MnV₂S₆ [C2/m]; MVS; electronic density of states near the Fermi level (within about 0.2 eV) 0.563 states/eV per atom; DOS spin polarization near EF 27.09 %; maximum local spin moment 3.194 Bohr magnetons
V₂Nb₃N₅ [P6̄m2]; DFT (LDA); electronic density of states near the Fermi level (within about 0.2 eV) 0.173 states/eV per atom
ordered CGe₀.₄Si₀.₆ [Imm2]; DFT-HSE06; electronic density of states near the Fermi level (within about 0.2 eV) 0.242 states/eV per atom
Fe2CoPd2Ni [P4mm]; DFT-HSE06; electronic density of states near the Fermi level (within about 0.2 eV) 0.456 states/eV per atom; DOS spin polarization near EF -54.62 %; maximum local spin moment 3.510 Bohr magnetons
PtTe₂ [P3̄m1], +1% uniaxial strain along [11-20], other dimensions held; r2SCAN+SOC; electronic density of states near the Fermi level (within about 0.2 eV) 0.389 states/eV per atom; average electron speed at the Fermi level 4.780 10⁵ m/s; energy relative to the unstrained structure 1.236 meV per atom; σ (uniaxial, tension positive) 1.441 GPa
LaCd₅ [P6/mmm], on the lattice of LaAg5; optB88-vdW; electronic density of states near the Fermi level (within about 0.2 eV) 0.412 states/eV per atom
Nb₄Mn [I4/m], +1% biaxial strain in the (001) plane; DFT-HSE06; electronic density of states near the Fermi level (within about 0.2 eV) 0.733 states/eV per atom; energy relative to the unstrained structure 2.570 meV per atom; mean biaxial stress (tension positive) 2.582 GPa
ZrZn₂Si [P4/mmm]; vdW-DF2; electronic density of states near the Fermi level (within about 0.2 eV) 0.400 states/eV per atom; average electron speed at the Fermi level 6.113 10⁵ m/s; direction-averaged Drude plasma frequency 5.592 eV; intraband plasma frequency ωp (E ∥ ab) 5.791 eV; ωp ∥ c 5.171 eV; bulk resistivity × MFP, directional mean 12.32 10⁻¹⁶ Ω m²
Au2SbTe [Amm2]; DFT-HSE06; electronic density of states near the Fermi level (within about 0.2 eV) 0.325 states/eV per atom; average electron speed at the Fermi level 8.911 10⁵ m/s
WAl [P4/nmm]; PBEsol+SOC; electronic density of states near the Fermi level (within about 0.2 eV) 0.482 states/eV per atom; average electron speed at the Fermi level 4.248 10⁵ m/s
CaMg₆Sc [P6̄m2], on the lattice of CaMg6Y; r2SCAN-L; electronic density of states near the Fermi level (within about 0.2 eV) 0.778 states/eV per atom
Rb₂NaMgF₆ [Fm3̄m]; mBEEF (remark: doubtful: the average over energy may be far from the value at the Fermi level itself, and can even change the other way); electronic density of states near the Fermi level (within about 0.2 eV) 1.658 states/eV per atom
ZrTa₂MoSi₂ [Cm]; DFT-r2SCAN; electronic density of states near the Fermi level (within about 0.2 eV) 0.561 states/eV per atom; direction-averaged Drude plasma frequency 2.888 eV; bulk resistivity × MFP, directional mean 21.80 10⁻¹⁶ Ω m²
NiP [Cmcm]; DFT (LDA) (remark: doubtful: the average over energy may be far from the value at the Fermi level itself, and can even change the other way); electronic density of states near the Fermi level (within about 0.2 eV) 0.413 states/eV per atom
2H-NbS2 [P63/mmc]; DFT (LDA); electronic density of states near the Fermi level (within about 0.2 eV) 0.913 states/eV per atom
Sc₂Co₃Ga [R3̄m], at 2.5 GPa; r2SCAN+SOC; electronic density of states near the Fermi level (within about 0.2 eV) 1.115 states/eV per atom
FeIr₂Rh [I4̄m2], at 4 GPa; r2SCAN+rVV10; electronic density of states near the Fermi level (within about 0.2 eV) 0.692 states/eV per atom; average electron speed at the Fermi level 4.084 10⁵ m/s; DOS spin polarization near EF 8.72 %; maximum local spin moment 3.211 Bohr magnetons
La4CuZn [P4/mmm]; rev-vdW-DF2 (remark: doubtful); electronic density of states near the Fermi level (within about 0.2 eV) 0.992 states/eV per atom
Sc₃Cu₂Zn [P4/mmm], -0.5% uniaxial strain along [110]; DFT-PBEsol; electronic density of states near the Fermi level (within about 0.2 eV) 0.748 states/eV per atom; energy relative to the unstrained structure 0.085 meV per atom; σ (uniaxial, tension positive) -0.614 GPa
Ru₂ZrN [Cmmm]; LAK; electronic density of states near the Fermi level (within about 0.2 eV) 0.627 states/eV per atom
YTiMoIr₂ [I4̄m2]; DFT-HSE06; electronic density of states near the Fermi level (within about 0.2 eV) 0.565 states/eV per atom
RuPtGa₂ [P4/mmm]; DFT-HSE06; electronic density of states near the Fermi level (within about 0.2 eV) 0.161 states/eV per atom; average electron speed at the Fermi level 8.341 10⁵ m/s; isotropic shear modulus μ (Hill approximation) 80.00 GPa; Hill-averaged Young's modulus 213.7 GPa; elastic tensor component C11 323.5 GPa; elastic tensor component C12 162.8 GPa
InCu₂Sn₄ [R3̄m], on the lattice of AgCu2Sn4; r2SCAN+SOC; electronic density of states near the Fermi level (within about 0.2 eV) 0.329 states/eV per atom
Ni5Pb [Cmmm], on the lattice of Ni5Ge; DFT-PBEsol; electronic density of states near the Fermi level (within about 0.2 eV) 1.222 states/eV per atom
Mg₄NiZn₃ [P4/mmm]; DFT-HSE06; electronic density of states near the Fermi level (within about 0.2 eV) 0.271 states/eV per atom
TiAl2 [P21/m]; DFT-r2SCAN; electronic density of states near the Fermi level (within about 0.2 eV) 0.664 states/eV per atom; direction-averaged Drude plasma frequency 3.734 eV; bulk resistivity × MFP, directional mean 13.47 10⁻¹⁶ Ω m²
MgCu₅ [Cmmm]; DFT-HSE06; electronic density of states near the Fermi level (within about 0.2 eV) 0.240 states/eV per atom
CoAl₃ [Cmcm]; rMS-RPBEl; electronic density of states near the Fermi level (within about 0.2 eV) 0.445 states/eV per atom
ZrV₂C₂ [Immm]; DFT-r2SCAN; electronic density of states near the Fermi level (within about 0.2 eV) 0.365 states/eV per atom
YCo₂Ag [P4/mmm]; DFT-r2SCAN (remark: doubtful: it relaxed to a cell whose proportions differ from the given one's by over 8%); electronic density of states near the Fermi level (within about 0.2 eV) 0.683 states/eV per atom; average electron speed at the Fermi level 3.674 10⁵ m/s; DOS spin polarization near EF -43.71 %; maximum local spin moment 1.554 Bohr magnetons
Ag₃Sb [Pmmn]; HSE12; electronic density of states near the Fermi level (within about 0.2 eV) 0.111 states/eV per atom
La₂AgIn₃ [P3m1]; DFT-PBEsol; electronic density of states near the Fermi level (within about 0.2 eV) 0.269 states/eV per atom; isotropic shear modulus μ (Hill approximation) 36.09 GPa; Hill-averaged Young's modulus 90.47 GPa; elastic tensor component C11 117.4 GPa; elastic tensor component C12 54.09 GPa; elastic tensor component C13 37.85 GPa